At the r2SCAN meta-GGA level, the (101) surface of Cu2InAlS4 (I-4) shows a surface energy per unit area of 0.54 J/m².
At the r²SCAN+rVV10 level, the (0001) surface of AgAsS2 (R-3) shows a surface energy per unit area of 0.36 J/m².
According to r²SCAN+rVV10, the (105) facet of La5As4Se (Immm, orthorhombic) has a surface energy per unit area of 0.78 J/m².
At the r²SCAN+rVV10 level, the (100) facet of antiperovskite Sc3AlN shows a surface energy per unit area of 1.68 J/m².
According to r2SCAN meta-GGA, the (011) surface of Zr3AlN (Cmcm) has a surface energy per unit area of 1.93 J/m².
According to r²SCAN+rVV10, the (111) surface of Mo8ClF47 (I4mm) has a surface energy per unit area of 0.04 J/m².
According to r2SCAN meta-GGA, the (10-1) surface of CuIn8(PF6)7F6 (P1) has a surface energy per unit area of 0.09 J/m².
At the r2SCAN meta-GGA level, the (111) facet of full-Heusler Co2FeAl shows a surface energy per unit area of 2.98 J/m².
According to r²SCAN+U, the (210) facet of Ni2SiO4 spinel (remark: may be polar) has a surface energy per unit area of 1.86 J/m².
At the r²SCAN+rVV10 level, the (001) facet of stannite Cu2CdSnS4 shows a surface energy per unit area of 0.48 J/m².
At the r2SCAN meta-GGA level, the (201) facet of Ho3Te2 (Pnma, orthorhombic) shows a surface energy per unit area of 0.80 J/m².
At the r2SCAN meta-GGA level, the (101) facet of Sr3AlHO4 (I4/mcm, tetragonal) shows a surface energy per unit area of 0.89 J/m².